DFT results

| Crystal | Symmetry | Method | Wavenumber of the lowest-lying optical phonon at the Brillouin zone centre (negative if imaginary) [cm⁻¹] |
|---|---|---|---|
| HgAlN3O6 | R3, rhombohedral | MACE-MPA-0 (machine-learned potential) | 25.91 |